With r2SCAN, we obtain for orthorhombic PrPd2Ga (Pnma, orthorhombic) a nearest-neighbour Pd–Ga distance of 2.57 angstrom and a nearest-neighbour Pr–Pd distance of 3.08 angstrom.

With r2SCAN, we obtain for monoclinic K4Nb2O7 (C2/m, monoclinic) a nearest-neighbour Nb–O distance of 1.82 angstrom and a nearest-neighbour K–O distance of 2.58 angstrom.

With r2SCAN, we obtain for rhombohedral Cs2LiAg3F12 (R-3, rhombohedral) a nearest-neighbour Ag–F distance of 1.92 angstrom, a nearest-neighbour Li–F distance of 2.03 angstrom and a nearest-neighbour Cs–F distance of 3.03 angstrom.

With r2SCAN, we obtain for trigonal CaCu8Sn3 (P3m1, trigonal) a NN Cu–Cu separation of 2.50 angstrom, a nearest-neighbour Cu–Sn distance of 2.91 angstrom and a nearest-neighbour Ca–Cu distance of 2.99 angstrom.

With r2SCAN, we obtain for hexagonal TaCoAs (P-62m, hexagonal) a nearest-neighbour Co–As distance of 2.33 angstrom and a nearest-neighbour Ta–As distance of 2.54 angstrom.

Calculations on Ba3Ir2Ga3 (Cmcm) with r2SCAN yield a nearest-neighbour Ir–Ga distance of 2.52 angstrom, a nearest-neighbour Ba–Ga distance of 3.28 angstrom and a nearest-neighbour Ba–Ir distance of 3.33 angstrom.

Calculations on monoclinic CH3OSCl (P21/c, monoclinic) with r²SCAN+rVV10 yield a nearest-neighbour C–H distance of 1.09 angstrom, a nearest-neighbour O–S distance of 1.47 angstrom and a nearest-neighbour S–Cl distance of 2.16 angstrom.

Calculations on monoclinic Ca3Tm2UN6 (C2/m, monoclinic) with r2SCAN yield a nearest-neighbour U–N distance of 2.21 angstrom, a nearest-neighbour Tm–N distance of 2.38 angstrom and a nearest-neighbour Ca–N distance of 2.50 angstrom.

Calculations on hexagonal Mn4InGaC2 (P-6m2, hexagonal) with r2SCAN yield a nearest-neighbour Mn–C distance of 1.98 angstrom, a nearest-neighbour Mn–Ga distance of 2.66 angstrom and a nearest-neighbour Mn–In distance of 2.86 angstrom.

With r2SCAN, we obtain for MnPt6Cu5 (Cmmm) a nearest-neighbour Pt–Cu distance of 2.63 angstrom and a nearest-neighbour Mn–Pt distance of 2.65 angstrom.

Calculations on monoclinic LiSrSbS3 (P21/c, monoclinic) with r2SCAN yield a nearest-neighbour Sb–S distance of 2.43 angstrom, a nearest-neighbour Li–S distance of 2.57 angstrom and a nearest-neighbour Sr–S distance of 2.98 angstrom.

Calculations on Sc8Co2Ru (C2/m) with r2SCAN yield a nearest-neighbour Sc–Co distance of 2.43 angstrom and a nearest-neighbour Sc–Ru distance of 2.75 angstrom.